Simulation summary

formula, space group, system, method, remark, result
extra H atom at an interstitial site near the amorphous HfO₂/amorphous InGa₃Zn₂O₈ interface, -, "distance to interface 2 = 3.4 Å, in a-HfO₂, CN(O) = 1 at q = +1, CN(Hf) = 2 at q = -1", TASK, one site in one model; the same calculation in HSE06 missed its lab check, "disproportionation energy U_eff for 2 D^q → D^(q+1) + D^(q−1), q = 0 -3.67 eV"
B-Ta2O5, C2/c, interstitial Zn, HSE06, this charge state isn't settled, "r_min(Zn–O), charge state q = +2 1.94 angstrom"
the gas-phase dissociative electron attachment e⁻ + NiCl(NH2) → Ni(NH2)⁻ + Cl, -, -, CCSD(T)//ωB97X-D3(BJ), not checked against measurements; a ground state's spin is unsure; an electronic state is unsure, thermochemical threshold at 0 K 3.51 eV
Si, -, "Au_Si, charge +1, spin 1, about Cs symmetry, nucleus: Au with 4 Si at 2.44 to 2.47 Å, part of the defect and with the most spin", HSE06, "transition-metal guests' couplings missed their lab check; the ground state is unsure; the orbital term is left out, and may be large", isotropic hyperfine parameter a for ¹⁹⁷Au -41.9 MHz; ¹⁹⁷Au anisotropic hyperfine coupling b (A∥ = a + 2b) -9.05 MHz
amorphous HfO₂ with 6.7 OH/nm², -, "reaction O-H* + HfCl4 → O-HfCl3* + HCl at a full inhibitor layer of iodoethane (bound by EtI → C2H5* + I*; 1.7 per nm²), supercell area of 1.19 nm²", rev-vdW-DF2//r2SCAN+rVV10, not checked against measurements; one patch of a glass that a learned potential made, "ΔETS (vs. separated reactants) -0.38 eV; ΔE‡ (from the adsorbed state) 1.00 eV; ΔETS, inhibited minus uninhibited surface, each at its best site 0.93 eV; reaction energy with the products still adsorbed, referenced to the separated reactants -0.57 eV; net reaction energy with reactants and products at infinite separation -0.43 eV"
asymmetric Σ3 (55-7)/(-1-13) tilt boundary about [1-10] in rock-salt-structured TiN, -, -, PBEsol, not checked against measurements, work of separation per unit area 3.48 J m⁻²
solid Rh(hfac)(C2H4)2, -, "molecular crystal, orthorhombic, sp. gr. Pnma, 4 f.u. per unit cell", r2SCAN-D4//rev-vdW-DF2, "the same calculation in rev-vdW-DF2 missed its lab check on differences between like compounds; melting and decomposition are ignored; this method overstates metal-organics' vapor pressures, on average over tenfold", log10 vapour pressure (Pa) at -25 °C -1.4; log10 vapour pressure (Pa) at 25 °C 1.6; log10 vapour pressure (Pa) at 75 °C 3.8; sublimation temperature T_sub at a vapour pressure of 1 mmHg 309 K
gaseous SiPh(OMe)⁺, -, "doublet, cation of: methoxo(phenyl)silicon", ωB97X-D3(BJ), -, Hirshfeld atomic charge of Si 0.66 e; Hirshfeld charge on the phenyl ligand 0.26 e; total Hirshfeld charge of the OCH₃ ligand 0.07 e; Hirshfeld spin on Si 0.71; Hirshfeld spin population on the phenyl ligand 0.18; Hirshfeld spin population of the methoxide ligand 0.11